crystal & symmetry & system & functional & ionization energy [eV] \\
\hline
KMgSnSbO6 & P-3 & (0001) surface & r²SCAN+rVV10 & 3.66 \\
SrCaMgTeO6(010) & Pc, monoclinic & - & r2SCAN & 6.29 \\
AuInO2 & R-3m & (01-12) surface & r²SCAN+rVV10 & 5.18 \\
uzonite (As4S5) & - & (10-1) face & r²SCAN+rVV10 & 6.19 \\